Computed values

| Compound | Space group | System | Method | Remark | Result |
|---|---|---|---|---|---|
| Sr2Cu3O5 | Cmmm | Br substituting for O (site 1 of 3), 20% Br | DFT (LDA) | - | density of states within about 0.4 eV of the Fermi level 0.172 states/eV per atom |
| tetragonal GaZnCa6 | I4/mmm | neutral Ga-on-Zn antisite defect, 32 atoms per supercell | optB88-vdW | - | density of states within about 0.4 eV of the Fermi level 0.854 states/eV per atom |
| ZrFe4Ge2 | P42/mnm | - | DFT (LDA) | - | density of states within about 0.4 eV of the Fermi level 0.957 states/eV per atom; spin polarisation near the Fermi level 1.93 %; largest spin moment on one atom 1.216 μB |
| monoclinic ScY4Se7 | Cm | neutral Sc-on-Y antisite defect (site 2 of 4), 36 atoms per supercell | DFT (r2SCAN) | - | density of states within about 0.4 eV of the Fermi level 0.231 states/eV per atom |
| tetragonal Al4Ni2CoIr | I4mm | neutral vacancy on the Ni sublattice (14-fold site), 32 atoms per supercell | mBEEF | - | density of states within about 0.4 eV of the Fermi level 0.334 states/eV per atom; spin polarisation near the Fermi level -2.35 %; net spin moment of the cell 6.418 μB; largest spin moment on one atom 1.233 μB |
| Sc2Pd2Pb | P4/mbm | - | MS0 | - | density of states within about 0.4 eV of the Fermi level 0.482 states/eV per atom |
| monoclinic Y3LaTe4O4 | C2 | - | DFT (r2SCAN) | - | density of states within about 0.4 eV of the Fermi level 0.181 states/eV per atom; energy of mixing from LaTeO and YTeO in the Cmce structure 5.919 meV/atom |
| tetragonal In8AuCu3 | P422 | - | r2SCAN+SOC | - | density of states within about 0.4 eV of the Fermi level 0.327 states/eV per atom |
| tetragonal NiPd2Co2Fe5 | P4/mmm | Fe-site Cr (next to 4 Co, 4 Fe and 4 Pd), 10% Cr doping | DFT (PBEsol) | doubtful | density of states within about 0.4 eV of the Fermi level 0.917 states/eV per atom; spin polarisation near the Fermi level -48.55 %; net spin moment of the cell 29.56 μB; largest spin moment on one atom 2.797 μB |
| tetragonal Sn2Co | I4/mcm | Sn-site Ni, 25% Ni doping | r2SCAN+SOC | - | density of states within about 0.4 eV of the Fermi level 0.706 states/eV per atom |
| Mg3RuZn8 | P3m1 | Cd substituting for Mg (next to 1 Mg, 3 Ru and 12 Zn), 1 in 9 | DFT (PBEsol) | - | density of states within about 0.4 eV of the Fermi level 0.251 states/eV per atom |
| Sc3C2Sb | P63/mmc | - | optB88-vdW | - | density of states within about 0.4 eV of the Fermi level 0.557 states/eV per atom |
| Hf2ZrC3 | P-3m1 | Nb substituting for Zr, 12.5% Nb | DFT (PBEsol) | - | density of states within about 0.4 eV of the Fermi level 0.166 states/eV per atom |
| tetragonal Ta2Se | P4/nmm | Ta-site Re (14-fold site), 1 in every 16 substituted | HSE12s | - | density of states within about 0.4 eV of the Fermi level 0.523 states/eV per atom |
| InTe-II | - | In-site Sb, 12.5% Sb doping | hybrid DFT (HSE06) | doubtful: the k-mesh, or the interpolation on it, may be too coarse | density of states within about 0.4 eV of the Fermi level 0.398 states/eV per atom |
| triclinic AuAs2OF11 | P1 | near configuration | rVV10 | - | density of states within about 0.4 eV of the Fermi level 0.088 states/eV per atom; interaction energy of the pair (negative for attraction) 0.526 eV |